{"formula": "interstitial O near the SiO2/4H-SiC interfaces on both polar faces", "case": "0.4 Å into the amorphous SiO2 from interface 2, the C face, (000-1), of 4H-SiC against SiO2, bonded to 1 C + 1 Si at charge +1, bonded to 3 Si at charge -2", "xc": "r2SCAN", "remark": "one site in one model; one charge is only metastable; the same calculation in HSE06 missed its lab check", "transition level above valence band of 4H-SiC (+1/0) [eV]": -1.33, "transition level above valence band of 4H-SiC (0/-1) [eV]": 3.12, "transition level above valence band of 4H-SiC (0/-2) [eV]": 2.75}